DFT results

[r2SCAN+rVV10] OH-terminated amorphous HfO2 (6.7 OH nm⁻²), HfCl4 adsorbed on a full inhibitor layer of iodoethane (bound by EtI → C2H5* + I*; 1.7 per nm²), less one molecule per cell,, 1.19 nm² supercell (remark: one patch of a glass that a learned potential made): shortest distance from the molecule's Cl to the surface's Hf = 2.71 Å, shortest distance from the molecule's Hf to the surface's O = 1.97 Å, height of the precursor's Hf above the undisturbed layer's top heavy atom = -2.0 Å, net Bader charge of the adsorbed molecule = -0.19 e